{"compound": "fcc Cu(100)/tetragonal Sr2TiO4(001)", "method": "r²SCAN+rVV10", "remark": "this method failed a lab check: work of separation", "work of separation (WoS) [J m-2]": 0.935}
{"compound": "ZnWO4(010) with a Cr(110) overlayer", "method": "r²SCAN+rVV10", "remark": "this method failed a lab check: a work of adhesion's change between two substrates", "interfacial cleavage energy [J m-2]": 1.89, "W_ad (capped at 2γ_metal) [J m-2]": 1.89, "contact angle [deg]": 113}
{"compound": "fcc Cu(110)/hexagonal GaS(0001)", "method": "r²SCAN+rVV10", "remark": "this method failed a lab check: work of separation", "work of separation (WoS) [J m-2]": 0.693}
{"compound": "Pm-3m LaMg(111) on Fm-3m CoSi2(111)", "method": "r²SCAN+rVV10", "work of separation (WoS) [J m-2]": 3.09, "minimum distance across the interface d_min [Å]": 2.59, "contact potential [eV]": -2.71}
{"compound": "bcc Li(110)/tetragonal Ta2Ni(110), lattice match 3", "method": "r²SCAN+rVV10", "work of separation (WoS) [J m-2]": 2.30, "minimum distance across the interface d_min [Å]": 2.69, "contact potential [eV]": -0.660}
{"compound": "cubic RuAl(100)/orthorhombic La4O4Se3(100)", "method": "r²SCAN+rVV10", "remark": "this method failed a lab check: work of separation", "work of separation (WoS) [J m-2]": 1.94}
{"compound": "hexagonal Zr5Ge3(10-10)/tetragonal SnO(001)", "method": "r²SCAN+rVV10", "remark": "this method failed a lab check: work of separation", "work of separation (WoS) [J m-2]": 1.41}
{"compound": "tetragonal BaTiO3(110)/tetragonal CuInSe2(110)", "method": "r²SCAN+rVV10", "work of separation (WoS) [J m-2]": 1.05, "minimum distance across the interface d_min [Å]": 2.25, "interfacial dipole energy [eV]": -1.30}
{"compound": "orthorhombic BaSi2O5(100)/cubic Si(100), lattice match 2", "method": "r²SCAN+rVV10", "work of separation (WoS) [J m-2]": 0.703, "minimum distance across the interface d_min [Å]": 1.72, "interfacial dipole energy [eV]": -3.77}
{"compound": "cubic Cu3NbSe4(110)/cubic CdS(110)", "method": "r²SCAN+rVV10", "work of separation (WoS) [J m-2]": 0.696, "minimum distance across the interface d_min [Å]": 2.19, "interfacial dipole energy [eV]": -0.154}
{"compound": "orthorhombic Y3Ge4(001)/rhombohedral InSe(0001)", "method": "r²SCAN+rVV10", "remark": "this method failed a lab check: work of separation", "work of separation (WoS) [J m-2]": 0.774}
{"compound": "hexagonal LiPd(10-11)/cubic MgAl2O4(111), lattice match 3", "method": "r²SCAN+rVV10", "remark": "this method failed a lab check: work of separation", "work of separation (WoS) [J m-2]": 3.11}
{"compound": "Cmcm Nb2B3(010) on P42/mnm IrO2(110)", "method": "r²SCAN+rVV10", "work of separation (WoS) [J m-2]": 4.95, "minimum distance across the interface d_min [Å]": 2.09, "contact potential [eV]": -1.82}
{"compound": "Ti-terminated Ti2AlC(0001) with a NiAl(110) overlayer", "method": "r²SCAN+rVV10", "interfacial cleavage energy [J m-2]": 4.19, "W_ad (capped at 2γ_metal) [J m-2]": 4.00, "contact angle [deg]": 0, "equilibrium interfacial distance d_0 [Å]": 2.28}
{"compound": "tetragonal BiOF(001)/cubic Si(110), lattice match 2", "method": "r²SCAN+rVV10", "work of separation (WoS) [J m-2]": 0.929, "minimum distance across the interface d_min [Å]": 1.68, "interfacial dipole energy [eV]": -1.43}
{"compound": "hexagonal NiAs(10-10)/cubic ScAl3(110)", "method": "r²SCAN+rVV10", "work of separation (WoS) [J m-2]": 2.23, "minimum distance across the interface d_min [Å]": 2.45, "contact potential [eV]": 1.43}
{"compound": "rutile-type SiO2(110) with an Ag(111) overlayer", "method": "r²SCAN+rVV10", "remark": "this method failed a lab check: a work of adhesion's change between two substrates", "interfacial cleavage energy [J m-2]": 0.690, "W_ad (capped at 2γ_metal) [J m-2]": 0.694, "contact angle [deg]": 116, "observed": "Ag on SiO2: work of adhesion 0.174 J/m² (1373 K, liquid metal, in He-5%H2, sessile drop)"}
{"compound": "anti-PbCl2-type Cs2S(100)/cubic CaO(100)", "method": "r²SCAN+rVV10", "work of separation (WoS) [J m-2]": 0.245, "minimum distance across the interface d_min [Å]": 3.06, "interfacial dipole energy [eV]": -1.05}
{"compound": "I-42m Ag2ZnSnS4(001) on Pnma CaZrO3(100)", "method": "r²SCAN+rVV10", "work of separation (WoS) [J m-2]": 0.553, "minimum distance across the interface d_min [Å]": 2.29, "interfacial dipole energy [eV]": 0.635}
{"compound": "tetragonal Nb5Se4(100)/cubic LaMg(110)", "method": "r²SCAN+rVV10", "work of separation (WoS) [J m-2]": 1.30, "minimum distance across the interface d_min [Å]": 2.66, "contact potential [eV]": 0.734}
{"compound": "fcc Ag(111)/TiO2(101) [I41/amd]", "method": "r²SCAN+rVV10", "remark": "this method failed a lab check: work of separation", "work of separation (WoS) [J m-2]": 0.697}
{"compound": "hexagonal C(0001)/rhombohedral RbLaS2(10-14), lattice match 2", "method": "r²SCAN+rVV10", "remark": "this method failed a lab check: work of separation", "work of separation (WoS) [J m-2]": 0.305}
{"compound": "Fm-3m Na2O(110) on I-42d CuInS2(110)", "method": "r²SCAN+rVV10", "work of separation (WoS) [J m-2]": 1.39, "minimum distance across the interface d_min [Å]": 2.05, "interfacial dipole energy [eV]": -2.81}
{"compound": "Fd-3m MgSc2S4(110) on Pm-3m SrTiO3(110), fit 2", "method": "r²SCAN+rVV10", "work of separation (WoS) [J m-2]": 1.00, "minimum distance across the interface d_min [Å]": 1.86, "interfacial dipole energy [eV]": 0.341}